Computed values

We ran HSE03 on Pb2In4AgLiSr2 (space group Amm2) and found that its volume per atom is 28 Å3/atom.
We ran r2SCAN meta-GGA on In3Cr2Hf3 (space group Immm) (alternating spin-up and spin-down (010) planes) (remark: doubtful: it includes the strain energy of another functional's geometry) and found that its energy difference ΔE relative to the ferromagnetically initialised solution is -252.0 meV per Cr atom.